At the PBEsol level, the (100) surface of FeCoPtNi [I-4m2] (5.5 Å film) shows a net spin moment of 1.48 Bohr magnetons per atom.

According to HSE06, a neutral Cu interstitial in FeB-type YCu [Pnma] (32-atom cell) has a density of states within about 0.4 eV of the Fermi energy of 0.567 states/eV per atom.

According to r2SCAN, the neutral carbon interstitial in YGa6Al [P4/mmm] (64-atom cell) has a density of states within about 0.4 eV of the Fermi energy of 0.367 states/eV per atom.

At the r2SCAN+rVV10 level, Si2GeSb3Te9 [Cm] shows a density of states within about 0.4 eV of the Fermi energy of 0.401 states/eV per atom.

At the GFN1-xTB (tight binding) level, germanium-site arsenic (site 1 of 2) in Si3CGe2 [P3m1] (1 in 8) shows a density of states within about 0.4 eV of the Fermi energy of 0.134 states/eV per atom.

According to BEEF-vdW, a (001)-oriented CoPd2 surface [Immm] (4.0 Å film) has a surface formation energy of 1.60 J m-2.

According to r2SCAN+rVV10, a (001)-oriented TiNi4P2 surface [P42/mnm] (8.8 Å film) has a surface formation energy of 2.40 J m-2.

At the PBEsol level, Ti substituting for Lu in scheelite-type LuVO4 [I41/a] (1 in 4) shows a net spin magnetisation per cell of 0.990 μ_B and a largest local magnetic moment (spin contribution) of 0.253 μ_B.

At the HSE06 level, gold-site titanium in A15 Ta3Au (1 in 8) shows a substitution energy E_sub of -1.15 eV.

At the r2SCAN+D3(BJ) level, selenium-site arsenic (site 3 of 4) in Hf3TiSe8 [P2/m] (12.5% As) shows a density of states within about 0.4 eV of the Fermi energy of 0.241 states/eV per atom.

At the r2SCAN level, Zn substituting for In in InAlP2 [I-42d] (1 in 8) shows an a-axis length of 5.644 Å, a lattice parameter c of 11.32 Å, an average distance from the dopant site to its 4 nearest neighbors of 2.405 Å and a relative change in mean atomic volume of -1.429 %.

At the vdW-DF3-opt1 level, In3Al2AsSb4 [I-4m2] shows a theoretical electronic gap between occupied and empty levels of 0.000 eV.